Computed values

[EAM (force field)] monoclinic Pt10CuAg (Cm, #8): Hill-averaged shear modulus G_H = 63.63 GPa, aggregate Young's modulus Y (VRH) = 176.0 GPa, highest phonon frequency at q = 0 for the cell used in the calculation = 209.2 cm⁻¹, ΔH_mix relative to Pt5Cu (Amm2) and Pt5Ag (Amm2) = 4.645 meV per atom, ν_H = 0.383, longitudinal sound velocity v_l (polycrystalline) = 4.125 km/s